crystal, symmetry, case, functional, result
rhombohedral BiAlO3, -, -, DFT (r2SCAN), mean electron effective mass 0.41 m_e
tetragonal LaAuAl3, I4mm, at p = 3 GPa, DFT-PBEsol, lowest optical phonon at the zone centre (negative if imaginary) 86.40 cm⁻¹